Computed values

We ran r2SCAN meta-GGA on K8 N1 O23 Os1 Ta7 in P4mm, No. 99 and found that its shear modulus G is 114 GPa and its Young's modulus is 282 GPa.

We ran DFT (PBEsol) on mullite-type Bi₂Al₄O₉ and found that its net magnetic moment μ is 0.00 μB/atom.

We ran HSE06 hybrid DFT on Ba1 O8 Ru1 S2 in P3̄, No. 147 and found that its net magnetic moment μ is 0.00 μB/atom.

We ran r2SCAN, against HSE06's band edges on a N atom occupying an O lattice site (N_O) in B3 O5 Tl1 in C2/c, No. 15 and found that its dopant acceptor level above the VBM is 1.96 eV and its deepest defect energy level (above the VBM or below the CBM, whichever is closer) is 1.96 eV.

We ran HSE06 hybrid DFT on As6 Cd1 O24 Ti4 in P1̄, No. 2 and found that its calculated minimum direct band gap is 4.44 eV.

When Li2 Si15 Sn1 Y14 in Pmm2, No. 25 is calculated with r2SCAN meta-GGA, the shear modulus G is 60 GPa and the Young's modulus is 144 GPa.

When H-type La₂Si₂O₇ in P1̄, No. 2 is calculated with HSE06 hybrid DFT, the high-frequency dielectric constant is 3.27, the frequency of the softest optical mode at the Brillouin-zone center is 49 cm⁻¹ and the top of the phonon spectrum at Γ with the LO–TO correction applied is 1069 cm⁻¹.

When MoTeSe in P321 is calculated with HSE06 hybrid DFT, the calculated minimum direct band gap is 1.26 eV.

We ran r2SCAN+rVV10 on a (101)-oriented Al3 La1 Te6 surface in P4/ncc, No. 130 and found that its surface energy per unit area is 0.42 J/m^2.

When Hf1 Mg1 Sc2 Se6 in R3, No. 146 is calculated with HSE06 hybrid DFT, the calculated minimum direct band gap is 2.23 eV and the calculated energy gap including spin-orbit interaction is 1.84 eV.

We ran r2SCAN+rVV10 on F4 In1 O2 V1 in P2₁/m, No. 11 and found that its cell volume per atom is 14.7 A^3/atom.

We ran r2SCAN meta-GGA on the (101) surface of ZrNiSi2 in P4/nmm and found that its surface energy per unit area is 1.85 J/m^2.

When Bi6 O20 P4 Sr1 in P1̄, No. 2 is calculated with HSE06 hybrid DFT, the calculated minimum direct band gap is 5.01 eV and the calculated energy gap including spin-orbit interaction is 4.39 eV.

We ran r2SCAN+U+rVV10 on orthorhombic CuGeO₃ and found that its shear modulus G is 35 GPa and its Young's modulus is 89 GPa.

We ran r2SCAN meta-GGA on LaAl3SiC4 in I4/m and found that its net magnetic moment μ is 0.00 μB/atom.

When a (311)-oriented Sn2 Zr1 surface in Fddd, No. 70 is calculated with PET-MAD, on structures that it relaxed and DFT didn't (remark: on (311), nearest to Zr), the dissociative adsorption barrier of gas-phase H₂ (MLIP, on MLIP-relaxed structures) is 0.05 eV, the MLIP activation barrier Ea for dissociation of adsorbed H₂ at MLIP-optimized geometries is 0.46 eV and the ETS for H₂ dissociation (relaxed and evaluated with an ML potential) is 0.05 eV.

We ran r2SCAN+rVV10 on K2Ag8MnAl5F28 in P4/m and found that its calculated E_gap is 1.39 eV.

We ran r2SCAN+rVV10, against HSE06's band edges on Li on Be's site in ZnBe3Se4 in I-42m and found that its dopant acceptor level above the VBM is 0.45 eV and its deepest defect energy level (above the VBM or below the CBM, whichever is closer) is 0.45 eV.

We ran the study of a defect (r2SCAN, against HSE06's band edges, with one trapped carrier's self-interaction removed) on a Ca atom occupying a La lattice site (Ca_La) in La2 O5 Se2 Ta1 Y1 in Cmcm, No. 63 and found that its defect formation energy E_f (EF at midgap, most favorable chemical potentials) is 0.49 eV.

We ran HSE06 hybrid DFT on Ge8 O47 Te1 Ti16 in P1, No. 1 (no spin) and found that its ρ_calc is 2.59 g cm⁻³.

We ran r2SCAN meta-GGA on NaLi8Co12Al15 in Cmmm and found that its shear modulus G is 44 GPa and its Young's modulus is 107 GPa.

When N1 Pa1 S1 in Pnma, No. 62 is calculated with optB86b-vdW, the ρ_calc is 9.36 g cm⁻³ and the signed distance to the hull of all other phases (positive above) is 131 meV/atom.

When C3 Nb4 Sb2 in P3̄m1, No. 164 is calculated with r2SCAN+rVV10, the formation energy is -0.52 eV atom⁻¹.

We ran HSEsol on Zn3BeS4 in I-42m and found that its calculated minimum direct band gap is 3.95 eV, its ρ_calc is 3.88 g cm⁻³ and its signed distance to the hull of all other phases (positive above) is 13 meV/atom.